Simulation summary

With PBEsol, we obtain for the band of the bend of OH bonded to two Al (the higher in wavenumber of 2 such; 5 modes per cell) at the reacting site before the step O-H* + Ru(EtCp)2 → O-Ru(EtCp)* + EtCpH on hydroxylated (0001) surface of α-Al2O3 at a bridging OH coverage of 15.3 nm⁻² (cell area 1.4 nm²) (remark: such values missed their lab check in r2SCAN+rVV10) an intensity-weighted centroid of the harmonic frequencies of 910 cm⁻¹. With HSE06, we obtain for the Ga_Mg-V_O complex in MgO (Fm-3m, cubic) (charge 0, spin 1/2, about C4v symmetry, nucleus: Mg with 6 O at 2.03 to 2.12 Å, 4.25 Å from the atom with the most spin, mean of 4 alike) (remark: the isotropic part lacks core polarization) a ²⁵Mg isotropic hyperfine coupling constant of -2.68 MHz and an anisotropic ²⁵Mg hyperfine coupling constant b (A∥ = a + 2b) of -0.20 MHz.